DFT results

the reaction AlHCl* → AlCl* + H* on Ni(111)
functional: rev-vdW-DF2
remark: the saddle is mainly another motion than the bond's breaking
Al-H bond length in the transition state (breaking bond): 1.61 Å
imaginary frequency of the transition state (magnitude, rigid slab): 103 cm-1
net charge on the adsorbate at the saddle point (Bader partitioning): 0.62 e
E_ZPE(TS) − E_ZPE(IS): -0.02 eV

monoclinic (P21/c) HfO2 with Lu on 6.25% of the cation sites and Ta on 6.25% of the cation sites, stress-free, one quasi-random Hf28Lu2Ta2O64 cell
functional: r²SCAN+rVV10
crystallographic density: 10.189 g/cm³
effective polar-mode frequency: 342 cm-1